First-principles data

Calculations on NiAu3 (space group P4/mmm) with DFT (r2SCAN) yield a net moment of 0.0 μB/atom.
Calculations on Hf2ON2 (space group P1) with r2SCAN+rVV10 yield a net moment of 0.0 μB/atom.
With r2SCAN+U, we obtain for ScVO4 (space group Cmcm) a net moment of 0.0 μB/atom.
With DFT (PBEsol), we obtain for Mo3Cr3C (space group Fd-3m) a net moment of 0.0 μB/atom.
With HSE06+D3, we obtain for Au3Ga(NO2)4(NO3)16 (space group P-1) a net moment of 0.0 μB/atom.
With DFT (r2SCAN), we obtain for TiTa6W5 (space group P2/m) a net moment of 0.0 μB/atom.
Calculations on Y2MoO5 (space group Pnma) with DFT (r2SCAN) yield a net moment of 0.0 μB/atom.
Calculations on CaPd2Zn9 (space group I41/amd) with DFT (r2SCAN) yield a net moment of 0.0 μB/atom.
With r2SCAN+rVV10, we obtain for SrAl4O7 (space group C2/c) a net moment of 0.0 μB/atom.
With DFT (PBEsol), we obtain for ScC (space group Pnma) a net moment of 0.0 μB/atom.
Calculations on TaVW (space group P4/nmm) with DFT (r2SCAN) yield a net moment of 0.0 μB/atom.
With DFT (PBEsol), we obtain for Hf12ZrN7 (space group R-3) a net moment of 0.0 μB/atom.
Calculations on NiAl2S4 (space group P-3m1) with r2SCAN+U+rVV10 (remark: the magnetic order is undecided) yield a net moment of 0.3 μB/atom.
Calculations on Cu2ZnSnTe2Se2 (space group C2) with r2SCANh yield a net moment of 0.0 μB/atom.
Calculations on Hf15SnO32 (space group P1) with DFT (r2SCAN) yield a net moment of 0.0 μB/atom.
Calculations on Cu72PbSi23 (space group P-6m2) with DFT (r2SCAN) yield a net moment of 0.0 μB/atom.